Simulation summary

According to PBEsol, pyrite-type RhSe2 (space group Pa-3) has a ρ(300 K) for 8 nm × 8 nm wire of 75.9 micro-ohm cm.

According to PBEsol, Ti₃B₄Sb (space group P6̄m2) has a ρ(300 K) for 8 nm × 8 nm wire of 26.7 micro-ohm cm.

At the PBEsol level, LiNiAl5 (space group P4/mmm) shows a ρ(300 K) for 8 nm × 8 nm wire of 22.9 micro-ohm cm.

At the PBEsol level, Li₂NiSi (space group F4̄3m) shows a ρ(300 K) for 8 nm × 8 nm wire of 16.3 micro-ohm cm.

According to PBEsol, SrCaN (space group R3m) has a ρ(300 K) for 8 nm × 8 nm wire of 28.9 micro-ohm cm and a density × phonon-limited electrical resistivity at 300 K of 31.6 μΩ cm g/cm³.

According to PBEsol, Pd₃In₄ (space group P4/mmm) has a ρ(300 K) for 8 nm × 8 nm wire of 24.0 micro-ohm cm.

According to PBEsol, LaRh₂Si₂ (space group I4/mmm) has a ρ(300 K) for 8 nm × 8 nm wire of 26.0 micro-ohm cm.

According to PBEsol, PdPtZn2 (space group P4/mmm) has a ρ(300 K) for 8 nm × 8 nm wire of 11.3 micro-ohm cm.

According to PBEsol, NaPd₂Si₂ (space group I4/mmm) has a ρ(300 K) for 8 nm × 8 nm wire of 28.6 micro-ohm cm.

At the PBEsol level, Pd₅TlAs (space group P4/mmm) shows a ρ(300 K) for 8 nm × 8 nm wire of 38.4 micro-ohm cm.

According to PBEsol, Pt4BeZn2 (space group P4/mmm) has a ρ(300 K) for 8 nm × 8 nm wire of 17.9 micro-ohm cm.

According to PBEsol, CeCoSi₂ (space group Cmcm) has a ρ(300 K) for 8 nm × 8 nm wire of 33.7 micro-ohm cm.